DFT results

orthorhombic Mo<sub>2</sub>N<sub>2</sub>TiV (Amm2) was studied in MACE-MPA-0 (machine-learned potential), where its formation energy equals -0.76 eV atom⁻¹.
trigonal Lu<sub>2</sub>O<sub>2</sub>Se (lutetium oxyselenide) (P-3m1) was studied in HSE06, where its formation energy equals -3.22 eV atom⁻¹.
monoclinic As<sub>3</sub>Bi<sub>4</sub>Se (Pm) was studied in PBEsol, where its formation energy equals -0.06 eV atom⁻¹.
Within r²SCAN, Pb3Zn4Se7 (Cm) is found to have a formation energy of -0.64 eV atom⁻¹.
UPt4B (P6/mmm) was studied in PBEsol, where its formation energy equals -0.45 eV atom⁻¹.
Within LDA, orthorhombic InN<sub>2</sub>Zr (Imma) (remark: doubtful: it includes the strain energy of another functional's geometry) is found to have a formation energy of -1.10 eV atom⁻¹.
rhombohedral Au<sub>3</sub>NbSe<sub>3</sub>Te (R3m) was studied in PET-OMat-S+D3(BJ) (machine-learned potential), where its formation energy equals -0.20 eV atom⁻¹.
rhombohedral CoFe<sub>6</sub> (R-3m) was studied in PET-OMat-S (machine-learned potential), where its formation energy equals 0.09 eV atom⁻¹.
Within TM, cubic GaPdV<sub>6</sub> (Pm-3) (remark: doubtful: the cell isn't fully relaxed) is found to have a formation energy of -0.19 eV atom⁻¹.
Ge2Nb2O7 (C2/m) was studied in MACE-MPA-0 (machine-learned potential), where its formation energy equals -2.08 eV atom⁻¹.
Within LDA, cubic CSe<sub>2</sub> (carbon diselenide) (Pa-3) is found to have a formation energy of 0.87 eV atom⁻¹.
trigonal HfMo<sub>2</sub>S<sub>8</sub> (P-3m1) was studied in rev-vdW-DF2, where its formation energy equals -0.59 eV atom⁻¹.
rhombohedral Cr<sub>8</sub>TaZr<sub>3</sub> (R3m) was studied in SevenNet-0 (machine-learned potential), where its formation energy equals -0.13 eV atom⁻¹.
Within LDA, trigonal MoS<sub>2</sub>TaTe<sub>2</sub> (P3m1) (remark: doubtful: it includes the strain energy of another functional's geometry) is found to have a formation energy of -0.64 eV atom⁻¹.
Within optPBE-vdW, monoclinic Ge<sub>4</sub>Pd<sub>3</sub>Zr (Pm) (remark: doubtful: it includes the strain energy of another functional's geometry) is found to have a formation energy of -0.35 eV atom⁻¹.
Within mBEEF, orthorhombic Al<sub>4</sub>CoRh (Cmmm) (remark: doubtful: it includes the strain energy of another functional's geometry) is found to have a formation energy of -0.67 eV atom⁻¹.
tetragonal MgPbSe<sub>4</sub>Zn<sub>2</sub> (I-42m) was studied in BEEF-vdW, where its formation energy equals -0.72 eV atom⁻¹.
Within TPSS, NiCu5Sn2 (Pmm2) (remark: doubtful: it includes the strain energy of another functional's geometry) is found to have a formation energy of -0.06 eV atom⁻¹.
Sr2HfZrP4 (P-1) was studied in PBEsol, where its formation energy equals -1.09 eV atom⁻¹.
monoclinic NiPd<sub>2</sub>RuSi<sub>4</sub> (Pm) was studied in LDA, where its formation energy equals -0.60 eV atom⁻¹.
Within TPSS, trigonal Al<sub>5</sub>InPSb<sub>5</sub> (P3m1) (remark: doubtful: it includes the strain energy of another functional's geometry) is found to have a formation energy of -0.14 eV atom⁻¹.
Within r2SCAN+rVV10, monoclinic Co<sub>2</sub>Ti<sub>5</sub> (C2/c) is found to have a formation energy of -0.14 eV atom⁻¹.
Within SevenNet-0 (machine-learned potential), LuGaH4F2 (I4/mmm) is found to have a formation energy of -1.09 eV atom⁻¹.
trigonal CdHg<sub>3</sub>Se<sub>8</sub>Zn<sub>4</sub> (P3m1) was studied in vdW-DF3-opt1 (remark: doubtful: it includes the strain energy of another functional's geometry), where its formation energy equals -0.46 eV atom⁻¹.